First-principles data

With HSE06 on r²SCAN geometries, we obtain for an H on metal at an O vacancy holding one H (charge -1; with two electrons trapped on metals) in Ga2O3 (amorphous) (remark: such values missed their lab check, which had only other elements; a learned potential made the glass; some sites aren't minima in HSE06; some sites include a lasting rearrangement of the glass) a magnitude of the ²H NQCC C_Q, 27-site average of 0.077 MHz, a smallest ²H NMR quadrupolar coupling magnitude C_Q in a set of 27 sites of 0.056 MHz, a maximum magnitude of the ²H quadrupolar coupling constant C_Q over 27 sites of 0.103 MHz, a ²H NQCC (C_Q) magnitude scatter (1σ, N = 27 sites) of 0.012 MHz, a mean absolute value of C_Q(H-2) over the 11 sites bonded to 1 Ga of 0.080 MHz and a mean absolute value of C_Q(H-2) over the 16 sites bonded to 2 Ga of 0.076 MHz.

With LAK on r²SCAN geometries, we obtain for an H on metal at interstitial H (charge -1) in amorphous In-Ga-Zn oxide (In:Ga:Zn = 4:1:1) (remark: such values missed their lab check, which had only other elements; a learned potential made the glass; some sites aren't minima in HSE06; some sites include a lasting rearrangement of the glass; most sites probably have a lower form) a magnitude of the ²H NQCC C_Q, 28-site average of 0.058 MHz, a smallest ²H NMR quadrupolar coupling magnitude C_Q in a set of 28 sites of 0.029 MHz, a maximum magnitude of the ²H quadrupolar coupling constant C_Q over 28 sites of 0.083 MHz, a ²H NQCC (C_Q) magnitude scatter (1σ, N = 28 sites) of 0.015 MHz and a mean absolute value of C_Q(H-2) over the 7 sites bonded to 2 In of 0.055 MHz.

Calculations on a hydroxyl's H at interstitial H (charge -1; with two electrons trapped on metals) in a-In–Ga–Zn–O with cation ratio In:Ga:Zn = 3:2:1 with r²SCAN (remark: such values missed their lab check, which had only other elements; a learned potential made the glass; most sites may ionize in a larger cell; some sites aren't minima in HSE06; some sites include a lasting rearrangement of the glass; most sites are probably less stable than at charge +1) yield a magnitude of the ²H NQCC C_Q, 32-site average of 0.237 MHz, a smallest ²H NMR quadrupolar coupling magnitude C_Q in a set of 32 sites of 0.139 MHz, a maximum magnitude of the ²H quadrupolar coupling constant C_Q over 32 sites of 0.302 MHz, a ²H NQCC (C_Q) magnitude scatter (1σ, N = 32 sites) of 0.049 MHz, an average absolute value of C_Q(²H) across the 9 O–H sites whose O has 2 In and 1 Ga bonded neighbors of 0.219 MHz and an average absolute value of C_Q(²H) across the 3 O–H sites whose O has 2 In and 1 Zn bonded neighbors of 0.269 MHz.

With r²SCAN, we obtain for a hydroxyl's H at interstitial H (charge +1) in amorphous Ga-Zn oxide (Ga:Zn = 2:1) (remark: such values missed their lab check, which had only other elements; a learned potential made the glass; some sites include a lasting rearrangement of the glass) a magnitude of the ²H NQCC C_Q, 32-site average of 0.225 MHz, a smallest ²H NMR quadrupolar coupling magnitude C_Q in a set of 32 sites of 0.106 MHz, a maximum magnitude of the ²H quadrupolar coupling constant C_Q over 32 sites of 0.292 MHz, a ²H NQCC (C_Q) magnitude scatter (1σ, N = 32 sites) of 0.049 MHz, a ²H NQCC magnitude abs(C_Q), averaged over the 12 sites where its O is bonded to 2 Ga of 0.199 MHz and an average absolute value of C_Q(²H) across the 10 O–H sites whose O has 1 Ga and 1 Zn bonded neighbors of 0.247 MHz.

Calculations on an H on metal at an O vacancy holding two H (charge +2) in In2O3 (amorphous) with LAK on r²SCAN geometries (remark: such values missed their lab check, which had only other elements; a learned potential made the glass) yield a magnitude of the ²H NQCC C_Q, 7-site average of 0.044 MHz, a smallest ²H NMR quadrupolar coupling magnitude C_Q in a set of 7 sites of 0.032 MHz, a maximum magnitude of the ²H quadrupolar coupling constant C_Q over 7 sites of 0.055 MHz and a ²H NQCC (C_Q) magnitude scatter (1σ, N = 7 sites) of 0.009 MHz.